Calculated properties

HSE06+D3(BJ) predicts that H4AlInCl10 in P1 (remark: doubtful: it includes the strain energy of another functional's geometry) has an E_mix (ref. H2AlCl5 and H2InCl5, both P1) of 0.164 meV atom⁻¹.